First-principles data

Calculations on triclinic B$_{4}$Li$_{3}$NaO$_{8}$ (space group P1, no. 1) with GGA-PBEsol (remark: doubtful: the cell and its end members may not have kept one structure) yield a LiBO$_{2}$–NaBO$_{2}$ mixing energy (P21/c endmembers as reference) of 17.87 meV atom⁻¹.